Computed values

Calculations on electrons in Ca2CuZn2P3 [P63/mmc] with r2SCAN + SOC (remark: The undoped crystal's own electrons and holes change the coefficient by 10 μV/K or more up to 10¹⁹ per cm³ at 600 K and up to 10²⁰ at 900 K, and the second set's often at heavier doping and lower temperature too. Those values, of which some even have their sign reversed, hang on the gap, and on giving electrons and holes the same relaxation time. r2SCAN usually makes a gap too narrow. HSE06 gives these bands a gap of 0.88 eV) yield a S at carrier concentration 1e+18 cm⁻³ and T = 600 K of -120 uV/K, a S at carrier concentration 1e+19 cm⁻³ and T = 600 K of -445 uV/K, a S at carrier concentration 1e+20 cm⁻³ and T = 600 K of -286 uV/K and a S at carrier concentration 1e+21 cm⁻³ and T = 600 K of -118 uV/K.
With HSE06 + SOC, we obtain for free carriers (electrons) in monoclinic BaMg3TiN4 [Cm] a S at carrier concentration 1e+18 cm⁻³ and T = 600 K of -721 uV/K, a S at carrier concentration 1e+19 cm⁻³ and T = 600 K of -523 uV/K, a S at carrier concentration 1e+20 cm⁻³ and T = 600 K of -328 uV/K and a S at carrier concentration 1e+21 cm⁻³ and T = 600 K of -150 uV/K.
With r2SCAN + SOC, we obtain for free carriers (electrons) in tetragonal PrOI [P4/nmm] a S at carrier concentration 1e+18 cm⁻³ and T = 600 K of -730 uV/K, a S at carrier concentration 1e+19 cm⁻³ and T = 600 K of -532 uV/K, a S at carrier concentration 1e+20 cm⁻³ and T = 600 K of -335 uV/K and a S at carrier concentration 1e+21 cm⁻³ and T = 600 K of -150 uV/K.
With r2SCAN + SOC, we obtain for hole carriers in orthorhombic La2O2(CO3) [Ama2] a S at carrier concentration 1e+18 cm⁻³ and T = 600 K of 752 uV/K, a S at carrier concentration 1e+19 cm⁻³ and T = 600 K of 554 uV/K, a S at carrier concentration 1e+20 cm⁻³ and T = 600 K of 356 uV/K and a S at carrier concentration 1e+21 cm⁻³ and T = 600 K of 165 uV/K.